Calculated properties

Crystal; Symmetry; Case; Theory; Remark; Surface formation energy [J m-2]
HfTiNiSi₃ (010) surface; Amm2; film thickness 3.7 Å; r²SCAN; doubtful: it includes the strain energy of another functional's geometry; 1.58